First-principles data

the aqueous cleavage of the Si-N bond of SiF3-N(SiH3)2 (a cluster model of silicon nitride) by water (helped by H2PO4⁻), 3 further explicit waters, etchant at 1 mol/L, associative path; ωB97M-V/SMD//B3LYP-D4 (remark: this method missed its lab check); Gibbs free energy of the third intermediate (adduct) relative to the separated reactants at 25 °C: -10.8 kJ mol⁻¹; G(TS4) − G(separated reactants) for H transfer at 25 °C: 19.2 kJ mol⁻¹; free energy of the adduct INT4 relative to the isolated reactants at 25 °C: 8.1 kJ mol⁻¹; relative Gibbs energy of the post-reaction complex (25 °C, separated reactants as zero): -31.4 kJ mol⁻¹
gaseous GeF2(OH)⁻, singlet, anion of: difluoro(hydroxo)germanium; ωB97X-D3(BJ); zero-point vibrational energy: 0.456 eV; lowest harmonic vibrational frequency: 142 cm-1; highest ν_harm: 3855 cm-1
first transition state in the aqueous oxidation of the Si-H bond of Si(SiH3)F2-H (a cluster model of silicon) by peracetic acid, 3 further explicit waters, etchant at 1 mol/L, multistep oxidation; at this point: Si-O forms and H transfer; ωB97M-V/SMD//B3LYP-D4; Wiberg bond index (WBI) for the Si-H bond to the departing group: 0.86; IAO partial charge of the central Si: 1.31 e; charge of the departing H atom in the intrinsic atomic orbital basis: -0.20 e; Wiberg index for the partially formed Si-O bond: 0.30
bare a-Al2O3, reaction AlCl3* + TMEDA(g) → AlCl3(TMEDA)* (TMEDA = tetramethylethylenediamine) at a top Al atom (originally bonded to 3 O), A = 1.11 nm² per surface cell; r2SCAN+rVV10 (remark: not checked against measurements; a state may be metastable; one patch of a glass that a learned potential made); reaction energy ΔE for taking up the ligand: -1.11 eV
surface reaction SiBrCH3(ad) → CH3(ad) + SiBr(ad) on Si-terminated MoSi2(10-11) (hexagonal phase); rev-vdW-DF2 (remark: this method missed its lab check); activation energy (Ea) relative to the adsorbed reactant state: 1.18 eV
amorphous mixed oxide of indium, gallium and zinc in the atomic proportions 1:3:6, O atom (bonded to 1 Ga and 3 Zn; 3.81 Å from the defect) at an O vacancy (charge +2; the missing O was bonded to 1 Ga and 3 Zn; nearest metals Zn at 2.1 Å, Ga at 2.3 Å, Zn at 2.5 Å, Zn at 2.6 Å and Zn at 3.1 Å); LAK on r2SCAN geometries (remark: such values missed their lab check; a learned potential made the glass; includes a lasting rearrangement of the glass); electric quadrupole coupling constant C_Q of the O-17 nucleus: 2.41 MHz
gas-phase reaction Hf(N(CH3)2)3Cp + HOSiH2OSiH2OH → Hf(OSiH2OSiH2OH)(N(CH3)2)2Cp + HN(CH3)2, second reactant: a molecular model of a pair of neighbouring silanols; surface modeled: silica; transition-state theory with Eckart tunneling on PBE0-D3(BJ)//ωB97X-D3(BJ) (remark: not checked against measurements; a proton relay through the neighboring OH wasn't searched, and can be far lower; overstated, as the saddle lies below the reactants); log10 of the high-pressure-limit rate constant (cm³ molecule⁻¹ s⁻¹) at 100 °C: -11.5; log10 of the high-pressure-limit rate constant (cm³ molecule⁻¹ s⁻¹) at 200 °C: -13.0; log10 of the high-pressure-limit rate constant (cm³ molecule⁻¹ s⁻¹) at 300 °C: -13.9; log10 of the high-pressure-limit rate constant (cm³ molecule⁻¹ s⁻¹) at 400 °C: -14.5
gas-phase dissociative electron attachment e⁻ + SnH2(NMe2)2 → SnH2(NMe2)⁻ + NMe2; B2GP-PLYP-D3(BJ)//ωB97X-D3(BJ) (remark: not checked against measurements); thermodynamic energy threshold E_thr at 0 K: 0.66 eV
gaseous Zn(allyl), name: (allyl)zinc; ωB97X-D3(BJ); net Hirshfeld charge on the Zn atom: 0.22 e; sum of Hirshfeld atomic charges over the allyl ligand: -0.22 e; Hirshfeld spin density on Zn: 0.69; Hirshfeld spin population on the allyl ligand: 0.31
amorphous mixed oxide of indium, gallium and zinc in the atomic proportions 2:2:1, O atom (bonded to 2 In and 1 Ga at 1.86 to 2.12 Å), defect-free quenched configuration #1; HSE06 on r2SCAN geometries (remark: such values missed their lab check; a learned potential made the glass); electric quadrupole coupling constant C_Q of the O-17 nucleus: 5.76 MHz
a-InGaZnO4, O atom (bonded to 1 In, 1 Ga and 1 Zn; 2.52 Å from the defect) at interstitial H (charge +1; as a hydroxyl; nearest metals Ga at 2.3 Å, Zn at 2.5 Å, Zn at 2.5 Å, In at 2.6 Å and Zn at 2.7 Å); DFT (r2SCAN) (remark: such values missed their lab check; a learned potential made the glass); electric quadrupole coupling constant C_Q of the O-17 nucleus: 5.23 MHz; η (EFG): 0.60
gaseous SnCl2(C2H4)⁺, doublet, cation of: dichloro(ethylene)tin; ωB97X-D3(BJ); distance between the central Sn atom and a coordinating Cl atom: 2.275 Å; min. Sn-C distance (centre to ligand): 2.524 Å; max. central atom-ligand distance d(Sn-C): 2.752 Å; smallest C2H4-Sn-Cl angle: 98 degrees; largest C2H4-Sn-Cl angle: 99 degrees; ∠Cl–Sn–Cl: 114 °
indium gallium oxide (amorphous, 3 In per 1 Ga), In atom (bonded to 6 O; to 5 O without the defect; 3.68 Å from the defect) at interstitial H (charge -1; as H on metal; nearest metals In at 1.8 Å, In at 1.9 Å, Ga at 2.8 Å, Ga at 3.2 Å and In at 3.5 Å); LAK on r2SCAN geometries (remark: such values missed their lab check, which had only other elements; a learned potential made the glass; usually not the lowest form at this charge); QCC C_Q for In-115: 246 MHz
the reaction SiClCH3* → CH3* + SiCl* on Si-terminated CoSi2(111); RPBE//rev-vdW-DF2 (remark: not checked against measurements); ΔE_rxn (species adsorbed separately): 0.02 eV
organosilicate glass (SiCOH) with 25% of its bridges as Si-CH2-Si (Si32C16O48H32 model), reaction Si-O + HBr → Si-Br + H-O of one molecule with one Si-O bond, attack on Si bonded to 3 O and 1 C, cleaving one 1.63 Å bond to O that bridges 2 Si at 130°, site chosen for low TS energy; PBE0-D3(BJ) on r2SCAN+rVV10 geometries (remark: the glass is a bond-switching model; the attacked bond doesn't fully break); calculated Γ-point band gap of the cell at the transition state: 6.42 eV; calculated Γ–Γ gap of the periodic cell in the product configuration: 6.36 eV
clean cobalt (0001) versus OH-terminated amorphous SiO2 (4.1 OH/nm²), initial uptake of tricarbonyl(trimethylenemethane)ruthenium after the inhibitor acetylacetone (enol) (100 Pa; a full layer wherever it stays), under 10 Pa of precursor; transition-state theory on rev-vdW-DF2//r2SCAN+rVV10 (no better than guessing on published processes) (remark: this method missed its lab check on sticking probabilities; first steps on ideal surfaces, not a film's selectivity; one patch of a glass that a learned potential made; the reference surface relaxed to a lower form; the slab has a lower form; this approach missed its lab check on selectivity; uptake on Co(0001) is rough); log10 of the Co(0001)/SiO2 uptake rate ratio at 150 °C: -13.1